Relaxed structures from a DFT study of an adlayer of atomic C on Al/Cu-terminated θ-CuAl2(101)

They can include metastable forms and reference structures, such as a clean host or a free molecule. Learned potentials proposed many of the starting structures, and made any amorphous part.

A slab (48 Al, 9 C and 24 Cu atoms), relaxed in rev-vdW-DF2 with the first 30 atoms held:
81
Lattice="12.0884 0 0 -3.0221 11.6434 0 0 0 20" pbc="T T F"
Al 3.979 2.763 6
Al 10.023 2.763 6
Al 0.957 6.644 6
Al 7.001 6.644 6
Al -2.065 10.525 6
Al 3.979 10.525 6
Cu 0 1.254 6.348
Cu 6.044 1.254 6.348
Cu 3.022 5.135 6.348
Cu 9.066 5.135 6.348
Cu 0 9.016 6.348
Cu 6.044 9.016 6.348
Al 0.957 3.626 6.696
Al 7.001 3.626 6.696
Al 3.979 7.507 6.696
Al 10.023 7.507 6.696
Al 0.957 11.388 6.696
Al 7.001 11.388 6.696
Al 2.065 1.235 7.896
Al 8.11 1.235 7.896
Al -0.957 5.116 7.896
Al 5.088 5.116 7.896
Al 2.065 8.997 7.896
Al 8.11 8.997 7.896
Cu 3.022 3.607 8.244
Cu 9.066 3.607 8.244
Cu 0 7.488 8.244
Cu 6.044 7.488 8.244
Cu 3.022 11.369 8.244
Cu 9.066 11.369 8.244
Al 5.048 2.085 8.492
Al 1.954 5.877 8.512
Al -0.961 9.809 8.506
Al 11.099 2.032 8.617
Al 8.125 6.017 8.554
Al 5.005 9.804 8.551
Al 0.853 11.322 9.648
Al 7.01 3.602 9.748
Al 1.015 3.431 9.846
Al 10.107 7.38 9.768
Al 6.968 11.148 9.829
Cu 9.038 1.982 10.118
Cu -0.103 5.737 10.148
Cu 6.141 5.903 10.104
Cu 9.254 9.692 10.058
Cu 3.231 2.058 10.216
Al 4.3 7.72 10.218
Cu 3.001 9.973 10.189
Al 3.87 4.742 10.34
C 2.71 6.456 10.271
Al 1.393 7.994 10.334
Al 1.011 0.587 10.36
Al 6.885 0.759 10.38
C 5.527 2.337 10.482
Al 10.169 4.124 10.826
Al 8.22 5.993 11.437
Al 6.832 8.423 11.791
C 6.715 10.446 11.807
Al -0.851 9.675 11.868
Cu 5.83 3.844 12.041
C 3.294 11.32 12.014
Al 2.272 5.86 12.14
Cu 9.358 8.129 12.068
Cu 9.505 0.701 12.159
Al 5.102 1.391 12.227
C 9.873 2.585 12.151
Cu 0.359 4.473 12.179
C 0.884 8.546 12.239
Al 4.808 10.104 12.212
C 0.692 0.452 12.313
Cu 2.762 0.528 12.286
C 4.846 8.088 12.301
Al -0.287 2.148 12.431
C 3.862 4.652 12.428
Al -0.434 6.982 12.424
Al 1.536 10.451 12.36
Al 8.603 10.531 12.393
Al 2.59 3.107 12.503
Al 5.132 6.17 12.489
Al 8.148 3.382 12.582
Cu 2.867 8.28 12.595

A slab (48 Al, 9 C and 24 Cu atoms), relaxed in rev-vdW-DF2 with the first 30 atoms held:
81
Lattice="12.0884 0 0 -3.0221 11.6434 0 0 0 20" pbc="T T F"
Al 3.979 2.763 6
Al 10.023 2.763 6
Al 0.957 6.644 6
Al 7.001 6.644 6
Al -2.065 10.525 6
Al 3.979 10.525 6
Cu 0 1.254 6.348
Cu 6.044 1.254 6.348
Cu 3.022 5.135 6.348
Cu 9.066 5.135 6.348
Cu 0 9.016 6.348
Cu 6.044 9.016 6.348
Al 0.957 3.626 6.696
Al 7.001 3.626 6.696
Al 3.979 7.507 6.696
Al 10.023 7.507 6.696
Al 0.957 11.388 6.696
Al 7.001 11.388 6.696
Al 2.065 1.235 7.896
Al 8.11 1.235 7.896
Al -0.957 5.116 7.896
Al 5.088 5.116 7.896
Al 2.065 8.997 7.896
Al 8.11 8.997 7.896
Cu 3.022 3.607 8.244
Cu 9.066 3.607 8.244
Cu 0 7.488 8.244
Cu 6.044 7.488 8.244
Cu 3.022 11.369 8.244
Cu 9.066 11.369 8.244
Al 2.115 5.999 8.403
Al 5.06 2.117 8.525
Al 11.17 2.063 8.506
Al 8.107 5.947 8.549
Al 4.944 9.74 8.562
Al -0.902 9.83 8.556
Al 0.927 11.408 9.644
Al 6.949 11.216 9.675
Al 7.004 3.51 9.823
Al 10.139 7.127 9.817
Al 0.958 3.357 9.855
Cu 9.282 9.534 10.006
Cu 3.048 2.058 10.137
Cu 9.3 2.105 10.089
Cu 0.3 5.711 10.087
Cu 6.119 5.956 10.139
Cu 2.991 9.986 10.228
Al 0.966 0.509 10.311
C 2.447 6.356 10.324
Al 4.069 7.603 10.282
Al 7.174 0.575 10.45
Al 3.803 4.698 10.362
Al 1.256 8.101 10.409
Al 7.053 8.447 10.583
Al 10.411 4.284 11.09
C 6.631 2.192 11.533
C 6.577 10.241 11.611
C 9.905 6.17 11.717
Al 4.798 1.59 11.806
Al 7.918 5.761 11.841
Al -1.134 9.806 11.931
Cu 9.521 0.554 11.968
Cu 9.177 8.025 12.041
Al 4.683 9.661 12.002
C 10.045 2.49 12.114
Al 1.454 10.451 12.199
C 0.664 0.156 12.274
Cu 2.713 0.556 12.294
Cu 6.032 4.037 12.277
Cu 0.633 4.438 12.268
Al 2.602 6.067 12.327
C 0.457 8.59 12.262
Al -0.112 2.031 12.422
C 4.018 4.609 12.414
Al -0.363 6.756 12.413
Al 8.399 10.311 12.417
Al 8.199 2.934 12.514
C 4.161 7.802 12.478
Al 2.671 3.14 12.56
Al 5.264 6.241 12.588
Cu 2.356 8.385 12.947

A slab (48 Al, 12 C and 24 Cu atoms), relaxed in rev-vdW-DF2 with the first 30 atoms held:
84
Lattice="12.0884 0 0 -3.0221 11.6434 0 0 0 20" pbc="T T F"
Al 3.979 2.763 6
Al 10.023 2.763 6
Al 0.957 6.644 6
Al 7.001 6.644 6
Al -2.065 10.525 6
Al 3.979 10.525 6
Cu 0 1.254 6.348
Cu 6.044 1.254 6.348
Cu 3.022 5.135 6.348
Cu 9.066 5.135 6.348
Cu 0 9.016 6.348
Cu 6.044 9.016 6.348
Al 0.957 3.626 6.696
Al 7.001 3.626 6.696
Al 3.979 7.507 6.696
Al 10.023 7.507 6.696
Al 0.957 11.388 6.696
Al 7.001 11.388 6.696
Al 2.065 1.235 7.896
Al 8.11 1.235 7.896
Al -0.957 5.116 7.896
Al 5.088 5.116 7.896
Al 2.065 8.997 7.896
Al 8.11 8.997 7.896
Cu 3.022 3.607 8.244
Cu 9.066 3.607 8.244
Cu 0 7.488 8.244
Cu 6.044 7.488 8.244
Cu 3.022 11.369 8.244
Cu 9.066 11.369 8.244
Al 4.947 2.046 8.504
Al 1.961 5.847 8.495
Al 8.134 6.041 8.47
Al 5.022 9.738 8.516
Al 11.096 2.106 8.596
Al -0.904 9.899 8.585
Al 6.913 3.581 9.427
Al 9.982 7.555 9.762
Al 0.973 3.574 9.934
Al 6.817 11.245 9.85
Al 0.993 11.3 9.905
Cu 3.024 2.015 10.128
Cu -0.224 5.879 10.065
Cu 3.072 9.809 10.072
Cu 9.071 9.858 10.062
Cu 9.056 1.999 10.154
C 2.84 6.288 10.206
Al 4.42 7.537 10.227
Cu 6.48 5.817 10.301
Al 0.652 0.793 10.385
Al 6.659 1.019 10.355
Al 3.986 4.652 10.384
Al 1.564 7.801 10.383
Al 9.691 4.57 10.502
C 10.202 6.41 11.499
Al -0.971 10.058 11.481
C 9.672 3.089 11.833
Al 6.894 8.639 11.78
C 6.378 10.635 11.817
C 0.883 4.031 11.987
Al 4.555 9.763 12.047
C 0.681 11.022 11.989
Al 2.104 5.711 12.051
Al -0.579 2.611 12.249
C 5.12 7.827 12.191
Cu 9.308 8.62 12.191
Cu 8.172 0.513 12.272
Al 4.604 1.088 12.314
C 6.49 1.666 12.306
Al 7.808 3.223 12.3
C 7.033 5.046 12.332
Al 8.252 10.929 12.335
C 0.236 0.875 12.369
Al 2.61 3.115 12.435
Cu -0.65 5.139 12.363
Al 8.39 6.395 12.354
Al 1.92 9.597 12.376
Cu 2.187 0.704 12.45
C 3.847 4.643 12.464
C 1.409 7.625 12.519
Al 5.318 5.925 12.608
Al -0.546 7.605 12.573
Cu 5.355 3.34 12.714
Cu 3.343 7.777 13.094

A slab (48 Al and 24 Cu atoms), relaxed in rev-vdW-DF2 with the first 30 atoms held:
72
Lattice="12.0884 0 0 -3.0221 11.6434 0 0 0 20" pbc="T T F"
Al 3.979 2.763 6
Al 10.023 2.763 6
Al 0.957 6.644 6
Al 7.001 6.644 6
Al -2.065 10.525 6
Al 3.979 10.525 6
Cu 0 1.254 6.348
Cu 6.044 1.254 6.348
Cu 3.022 5.135 6.348
Cu 9.066 5.135 6.348
Cu 0 9.016 6.348
Cu 6.044 9.016 6.348
Al 0.957 3.626 6.696
Al 7.001 3.626 6.696
Al 3.979 7.507 6.696
Al 10.023 7.507 6.696
Al 0.957 11.388 6.696
Al 7.001 11.388 6.696
Al 2.065 1.235 7.896
Al 8.11 1.235 7.896
Al -0.957 5.116 7.896
Al 5.088 5.116 7.896
Al 2.065 8.997 7.896
Al 8.11 8.997 7.896
Cu 3.022 3.607 8.244
Cu 9.066 3.607 8.244
Cu 0 7.488 8.244
Cu 6.044 7.488 8.244
Cu 3.022 11.369 8.244
Cu 9.066 11.369 8.244
Al 5.072 2.083 8.591
Al 11.115 2.082 8.591
Al 2.048 5.963 8.59
Al 8.092 5.963 8.592
Al -0.973 9.844 8.592
Al 5.071 9.843 8.591
Al 0.968 3.564 9.756
Al 7.013 3.565 9.756
Al 3.989 7.442 9.758
Al 10.032 7.444 9.755
Al 0.969 11.326 9.758
Al 7.013 11.324 9.759
Cu 3.01 2.039 10.149
Cu 9.054 2.038 10.148
Cu -0.014 5.922 10.149
Cu 3.009 9.801 10.148
Cu 9.054 9.802 10.148
Cu 6.03 5.922 10.153
Al 0.968 0.489 10.502
Al 7.011 0.489 10.505
Al 3.987 4.369 10.508
Al 10.031 4.37 10.508
Al 0.965 8.253 10.506
Al 7.01 8.253 10.506
Al 11.089 1.99 11.65
Al 2.019 5.873 11.649
Al 5.046 1.99 11.653
Al 8.066 5.873 11.654
Al -0.999 9.754 11.652
Al 5.043 9.753 11.651
Cu 3.044 0.42 12.033
Cu 9.087 0.418 12.033
Cu 0.022 4.3 12.031
Cu 6.068 4.299 12.031
Cu 3.042 8.183 12.032
Cu 9.089 8.182 12.032
Al 1.663 2.511 12.344
Al 7.712 2.514 12.344
Al -1.355 6.397 12.343
Al 1.667 10.278 12.346
Al 7.708 10.274 12.348
Al 4.682 6.393 12.351
